First-principles data

Compound  Space group  Case  Theory  Remark  Result
SnGe₂S₅O  P1  -  GGA-PBE  -  m_e* 0.43 mₑ
MnP-type PdSi  Pnma  (100) surface, 11.2 Å film  PW91  doubtful: it includes the strain energy of another functional's geometry  E_surf 1.47 J/m^2